Simulation summary

When La3PtIn3Ge2 in P-62m is calculated with DFT (r2SCAN), the colour CIELAB (L*) is 77, the colour CIELAB (a*) is 4, the colour CIELAB (b*) is 0.00 and the colour CIELAB (C*) is 4.